First-principles data

* skutterudite Sn3Ir2S3 in R-3, #148, neutral sulfur vacancy: r2SCAN meta-GGA change of the net moment by a vacancy 0.00 μB
* MgPd2Ag in I4/mmm, #139, neutral palladium vacancy: GGA-PBEsol change of the net moment by a vacancy 0.00 μB
* Cu3AsTe4 in I-42m, neutral As vacancy: r2SCAN meta-GGA change of the net moment by a vacancy 0.00 μB
* CsGaBi in P4/nmm, #129, neutral bismuth vacancy: r2SCAN+rVV10 change of the net moment by a vacancy 0.00 μB